r2SCAN+rVV10 run on Ir5Pd (P4/mmm) finished: volume = 14 Å³/atom
DFT-PBEsol run on Mn4PdFe (Amm2) (remark: doubtful) finished: volume = 11 Å³/atom
MACE-MPA-0 (machine-learned potential) run on Mn3Fe2Ni2 (Imm2), at 20 GPa finished: volume = 10 Å³/atom
r2SCAN+rVV10 run on HgMn3Se3Te (P3m1), FM ordering finished: volume = 28 Å³/atom
DFT-r2SCAN run on Ca2Cu3AlSn4 (P-4m2) finished: volume = 22 Å³/atom
SevenNet-l3i5 (machine-learned potential) run on CsRbNbCl4Br2 (I-4m2), uniaxially strained by +3% along [001] finished: volume = 34 Å³/atom
MACE-MPA-0 (machine-learned potential) run on V4MoSi3 (Cmmm), at 2 gigapascals (remark: doubtful: it relaxed to a cell whose proportions differ from the given one's by over 8%) finished: volume = 13 Å³/atom
DFT-PBEsol run on WPt3 (P6_3/mmc) finished: volume = 15 Å³/atom
r2SCAN-L run on Hf5Ru3 (P4/mmm) finished: volume = 18 Å³/atom
DFT-PBEsol run on Ca2MgTe3 (Immm) finished: volume = 29 Å³/atom
PET-OMat-S (machine-learned potential) run on ordered LaP0.2Sb0.8 (I4/mmm), +2.4% biaxial strain parallel to (001) finished: volume = 35 Å³/atom
DFT-PBEsol run on Ir2Ge3 (C2/c) finished: volume = 17 Å³/atom
SevenNet-l3i5 (machine-learned potential) run on LaFeAl2O6 (P4/mmm) (remark: not the ground state) finished: volume = 10 Å³/atom
SevenNet-l3i5 (machine-learned potential) run on ordered BeSiSb0.5As1.5 (C2) finished: volume = 21 Å³/atom
DFT (LDA) run on ZrSe2 (R-3m) finished: volume = 24 Å³/atom
DFT-r2SCAN run on Ba2CaO3 (P-3m1) finished: volume = 19 Å³/atom